First-principles data

According to HSE06 + spin-orbit coupling, conduction electrons in AgCu2PS4 [Pmn2_1, orthorhombic] has a thermopower at 600 K for a doping level of 1e+18 cm⁻³ of -530 μV K⁻¹, a thermopower at 600 K for a doping level of 1e+19 cm⁻³ of -344 μV K⁻¹, a thermopower at 600 K for a doping level of 1e+20 cm⁻³ of -211 μV K⁻¹ and a thermopower at 600 K for a doping level of 1e+21 cm⁻³ of -106 μV K⁻¹.

According to r²SCAN, 6R-CaSi2 has a vibrational free energy F_vib at T = 50 K of 46 meV atom⁻¹, a vibrational free energy F_vib at T = 100 K of 44 meV atom⁻¹, a vibrational free energy F_vib at T = 200 K of 32 meV atom⁻¹, a vibrational free energy F_vib at T = 298 K of 11 meV atom⁻¹, a vibrational free energy F_vib at T = 600 K of -95 meV atom⁻¹ and a vibrational free energy F_vib at T = 1000 K of -294 meV atom⁻¹.